With r2SCAN+rVV10, we obtain for W/Ta(2 ML)/Mo(110) (single adatom, pseudomorphic film) (remark: the added element's arrangement is assumed) a nearest Ta neighbor distance in the transition-state geometry of the most favorable hop of 2.44 angstrom, an elevation above the unadsorbed surface's outermost atom at the activated state of the easiest hop of 1.85 angstrom, a net atomic charge from Bader analysis at the saddle of the easiest hop of -0.50 e and an absolute Hirshfeld spin moment of the adatom at the saddle point of the easiest hop of 0.00 Bohr magnetons.